rutile phase of TiO<sub>2</sub>, (100) film strained 50% of the way to the lattice of IrO2, space group Pnn2 by PBEsol (remark: not checked against measurements; functionals give different space groups) → lowest Γ-point optical phonon frequency (24-atom cell, no LO-TO splitting) 66 cm-1, highest optical phonon frequency at q = 0 (24-atom cell, no non-analytical correction) 810 cm-1
perovskite SrTiO3 with 1 La for Sr and 1 Na for Sr in 4 formula units, lowest arrangement found, stress-free, space group P1 by PBEsol (remark: not checked against measurements) → lowest Γ-point optical phonon frequency (20-atom cell, no LO-TO splitting) 34 cm-1, highest optical phonon frequency at q = 0 (20-atom cell, no non-analytical correction) 818 cm-1
anatase TiO2 with 2 Al for Ti and 1 O vacancy in 8 formula units, lowest arrangement found, (101) film at -2% biaxial strain, space group P-1 by PBEsol (remark: not checked against measurements; the anatase cell is partly reconstructed; functionals give different space groups; for one orientation of the dopants) → lowest Γ-point optical phonon frequency (23-atom cell, no LO-TO splitting) 56 cm-1, highest optical phonon frequency at q = 0 (23-atom cell, no non-analytical correction) 935 cm-1
RP-type layered perovskite Sr<sub>3</sub>Ti<sub>2</sub>O<sub>7</sub>, (001) film at -2% biaxial strain, space group Ccce by PBEsol (remark: not checked against measurements) → lowest Γ-point optical phonon frequency (24-atom cell, no LO-TO splitting) 87 cm-1, highest optical phonon frequency at q = 0 (24-atom cell, no non-analytical correction) 854 cm-1
Sr-site-substituted SrTiO<sub>3</sub> in the perovskite structure (4 Ca per 8 f.u.), one quasi-random cell, (001) film clamped to the lattice of SrRuO3, space group Pm by PBEsol (remark: not checked against measurements; for one orientation of the dopants) → lowest Γ-point optical phonon frequency (40-atom cell, no LO-TO splitting) 36 cm-1, highest optical phonon frequency at q = 0 (40-atom cell, no non-analytical correction) 810 cm-1
anatase TiO2, (101) film at -0.5% biaxial strain, space group C2/m by PBEsol (remark: not checked against measurements) → lowest Γ-point optical phonon frequency (24-atom cell, no LO-TO splitting) 65 cm-1, highest optical phonon frequency at q = 0 (24-atom cell, no non-analytical correction) 813 cm-1
GdScO<sub>3</sub> perovskite, epitaxial (001) film, +2% in-plane biaxial strain, P21/m symmetry by PBEsol (remark: not checked against measurements) → lowest Γ-point optical phonon frequency (20-atom cell, no LO-TO splitting) 79 cm-1, highest optical phonon frequency at q = 0 (20-atom cell, no non-analytical correction) 647 cm-1
SrTiO<sub>3</sub> perovskite with 1 Sr on Ti sites and 1 oxygen vacancy per 8 f.u., stress-free P1 structure, lowest-energy arrangement identified by PBEsol (remark: not checked against measurements) → lowest Γ-point optical phonon frequency (39-atom cell, no LO-TO splitting) 67 cm-1, highest optical phonon frequency at q = 0 (39-atom cell, no non-analytical correction) 837 cm-1
SrTiO<sub>3</sub> in the perovskite structure with 1 Zn and 2 La substituting for Ti and Sr, respectively, per 8 f.u., stress-free P1 structure, lowest-energy arrangement identified by PBEsol (remark: not checked against measurements) → lowest Γ-point optical phonon frequency (40-atom cell, no LO-TO splitting) 51 cm-1, highest optical phonon frequency at q = 0 (40-atom cell, no non-analytical correction) 796 cm-1
periodic (001) heterostructure of rutile-structured TiO<sub>2</sub> and GeO<sub>2</sub>, 3 and 1 cation planes in turn, stress-free, space group Amm2 by PBEsol (remark: not checked against measurements) → lowest Γ-point optical phonon frequency (12-atom cell, no LO-TO splitting) 102 cm-1, highest optical phonon frequency at q = 0 (12-atom cell, no non-analytical correction) 798 cm-1
Ti-site-substituted CaTiO<sub>3</sub> in the perovskite structure (6 Hf per 8 f.u.), stress-free P1 structure, one SQS configuration by PBEsol (remark: not checked against measurements) → lowest Γ-point optical phonon frequency (40-atom cell, no LO-TO splitting) 70 cm-1, highest optical phonon frequency at q = 0 (40-atom cell, no non-analytical correction) 802 cm-1
perovskite SrTiO3, (001) film at -0.5% biaxial strain, space group Cm by PBEsol (remark: not checked against measurements; its symmetry isn't settled; a negative frequency is imaginary) → lowest Γ-point optical phonon frequency (20-atom cell, no LO-TO splitting) -18 cm-1, highest optical phonon frequency at q = 0 (20-atom cell, no non-analytical correction) 822 cm-1
PbTiO<sub>3</sub> perovskite, (001) film at 0% biaxial strain, space group Amm2 by PBEsol (remark: not checked against measurements) → lowest Γ-point optical phonon frequency (20-atom cell, no LO-TO splitting) 31 cm-1, highest optical phonon frequency at q = 0 (20-atom cell, no non-analytical correction) 794 cm-1
anatase TiO<sub>2</sub>:Ga,P (1 Ga and 1 P at Ti sites, 16-formula-unit cell), stress-free P1 structure, lowest-energy arrangement identified by PBEsol (remark: not checked against measurements) → lowest Γ-point optical phonon frequency (48-atom cell, no LO-TO splitting) 56 cm-1, highest optical phonon frequency at q = 0 (48-atom cell, no non-analytical correction) 1037 cm-1
perovskite BaTiO3 with 1 Ga for Ti and 1 F for O in 8 formula units, lowest arrangement found, stress-free, space group Cm by PBEsol (remark: not checked against measurements) → lowest Γ-point optical phonon frequency (40-atom cell, no LO-TO splitting) 94 cm-1, highest optical phonon frequency at q = 0 (40-atom cell, no non-analytical correction) 770 cm-1
MgO in the rock-salt structure, epitaxial (001) film, -2% in-plane biaxial strain, I4/mmm symmetry by PBEsol (remark: not checked against measurements) → lowest Γ-point optical phonon frequency (16-atom cell, no LO-TO splitting) 271 cm-1, highest optical phonon frequency at q = 0 (16-atom cell, no non-analytical correction) 584 cm-1
rutile TiO2 with 1 Ga for Ti and 1 interstitial Li in 8 formula units, lowest arrangement found, stress-free, space group P-1 by PBEsol (remark: not checked against measurements) → lowest Γ-point optical phonon frequency (25-atom cell, no LO-TO splitting) 20 cm-1, highest optical phonon frequency at q = 0 (25-atom cell, no non-analytical correction) 800 cm-1
rutile cell of 16 TiO<sub>2</sub> formula units with 4 Ti replaced with Al and 2 O atoms removed, lowest in energy of the arrangements tried, relaxed to σ<sub>ij</sub> = 0, C2/m space group by PBEsol (remark: not checked against measurements) → lowest Γ-point optical phonon frequency (46-atom cell, no LO-TO splitting) 109 cm-1, highest optical phonon frequency at q = 0 (46-atom cell, no non-analytical correction) 878 cm-1
rutile-phase TiO<sub>2</sub> containing 2 Sc in place of Ti and 1 vacant O site per 8 formula units, lowest-energy configuration found, (110) film under +2% biaxial strain, space group Cm by PBEsol (remark: not checked against measurements; for one orientation of the dopants) → lowest Γ-point optical phonon frequency (23-atom cell, no LO-TO splitting) 48 cm-1, highest optical phonon frequency at q = 0 (23-atom cell, no non-analytical correction) 795 cm-1
anatase TiO2 with 2 In for Ti and 2 Sb for Ti in 8 formula units, lowest arrangement found, stress-free, space group P2221 by PBEsol (remark: not checked against measurements) → lowest Γ-point optical phonon frequency (24-atom cell, no LO-TO splitting) 52 cm-1, highest optical phonon frequency at q = 0 (24-atom cell, no non-analytical correction) 784 cm-1
CaTiO<sub>3</sub> in the perovskite structure with 3 Y and 3 Al substituting for Ca and Ti, respectively, per 8 f.u., stress-free P1 structure, one SQS configuration by PBEsol (remark: not checked against measurements) → lowest Γ-point optical phonon frequency (40-atom cell, no LO-TO splitting) 95 cm-1, highest optical phonon frequency at q = 0 (40-atom cell, no non-analytical correction) 784 cm-1
Sn-substituted rutile TiO<sub>2</sub> (1 Sn_Ti per 8-f.u. cell), coherent (110) epilayer on RuO<sub>2</sub> substrate, SG Cm by PBEsol (remark: not checked against measurements) → lowest Γ-point optical phonon frequency (24-atom cell, no LO-TO splitting) 29 cm-1, highest optical phonon frequency at q = 0 (24-atom cell, no non-analytical correction) 805 cm-1
CaTiO<sub>3</sub> in the perovskite structure with 1 Y and 1 F substituting for Ti and O, respectively, per 8 f.u., stress-free P1 structure, lowest-energy arrangement identified by PBEsol (remark: not checked against measurements) → lowest Γ-point optical phonon frequency (40-atom cell, no LO-TO splitting) 85 cm-1, highest optical phonon frequency at q = 0 (40-atom cell, no non-analytical correction) 798 cm-1
RP-type layered perovskite Sr<sub>4</sub>Ti<sub>3</sub>O<sub>10</sub>, (001) film at +2% biaxial strain, space group Aea2 by PBEsol (remark: not checked against measurements) → lowest Γ-point optical phonon frequency (34-atom cell, no LO-TO splitting) 54 cm-1, highest optical phonon frequency at q = 0 (34-atom cell, no non-analytical correction) 796 cm-1
Ti-site-substituted SrTiO<sub>3</sub> in the perovskite structure (1 Hf per 4 f.u.), P1 phase, epitaxially strained in the (111) plane to match SrRuO<sub>3</sub> by PBEsol (remark: not checked against measurements; for one orientation of the dopants) → lowest Γ-point optical phonon frequency (20-atom cell, no LO-TO splitting) 44 cm-1, highest optical phonon frequency at q = 0 (20-atom cell, no non-analytical correction) 842 cm-1
Sr-site-substituted SrTiO<sub>3</sub> in the perovskite structure (4 Ba per 8 f.u.), one quasi-random cell, (110) film at +2% biaxial strain, space group Cc by PBEsol (remark: not checked against measurements; for one orientation of the dopants) → lowest Γ-point optical phonon frequency (40-atom cell, no LO-TO splitting) 80 cm-1, highest optical phonon frequency at q = 0 (40-atom cell, no non-analytical correction) 783 cm-1
In/Ta-substituted SrTiO<sub>3</sub> in the perovskite structure (1 Ti-site In and 1 Ti-site Ta per 8 f.u.), stress-free P1 structure, lowest-energy arrangement identified by PBEsol (remark: not checked against measurements; functionals give different space groups) → lowest Γ-point optical phonon frequency (40-atom cell, no LO-TO splitting) 36 cm-1, highest optical phonon frequency at q = 0 (40-atom cell, no non-analytical correction) 840 cm-1
Sr-site-substituted SrTiO<sub>3</sub> in the perovskite structure (3 Ba per 4 f.u.), lowest arrangement found, (001) film clamped to the lattice of SrRuO3, space group P4mm by PBEsol (remark: not checked against measurements; for one orientation of the dopants) → lowest Γ-point optical phonon frequency (20-atom cell, no LO-TO splitting) 92 cm-1, highest optical phonon frequency at q = 0 (20-atom cell, no non-analytical correction) 796 cm-1
rutile-phase TiO<sub>2</sub> containing 2 Al in place of Ti and 1 vacant O site per 8 formula units, lowest arrangement found, (101) film strained 50% of the way to the lattice of IrO2, space group P1 by PBEsol (remark: not checked against measurements) → lowest Γ-point optical phonon frequency (23-atom cell, no LO-TO splitting) 92 cm-1, highest optical phonon frequency at q = 0 (23-atom cell, no non-analytical correction) 851 cm-1
Ti-site-substituted SrTiO<sub>3</sub> in the perovskite structure (1 Hf per 4 f.u.), (001) film, +2% epitaxial strain, P1 structure by PBEsol (remark: not checked against measurements; for one orientation of the dopants) → lowest Γ-point optical phonon frequency (20-atom cell, no LO-TO splitting) 55 cm-1, highest optical phonon frequency at q = 0 (20-atom cell, no non-analytical correction) 818 cm-1
rutile phase of TiO<sub>2</sub>, (111) film strained 50% of the way to the lattice of SnO2, space group Cc by PBEsol (remark: not checked against measurements) → lowest Γ-point optical phonon frequency (24-atom cell, no LO-TO splitting) 31 cm-1, highest optical phonon frequency at q = 0 (24-atom cell, no non-analytical correction) 774 cm-1
rutile TiO2 with 1 Mg for Ti and 2 Ta for Ti in 8 formula units, lowest arrangement found, stress-free, space group Imm2 by PBEsol (remark: not checked against measurements) → lowest Γ-point optical phonon frequency (24-atom cell, no LO-TO splitting) 20 cm-1, highest optical phonon frequency at q = 0 (24-atom cell, no non-analytical correction) 850 cm-1